β-SrCN2 (space group R-3m) by AFQMC on cohesion (with the RPA's size correction) -> AFQMC atomization energy per atom 5.63 eV atom⁻¹, ratio of the correlation contribution to the total cohesive energy 37 %
Rb2AsS3 (space group C2/m) by AFQMC on cohesion (with the RPA's size correction) -> AFQMC atomization energy per atom 3.21 eV atom⁻¹, ratio of the correlation contribution to the total cohesive energy 45 %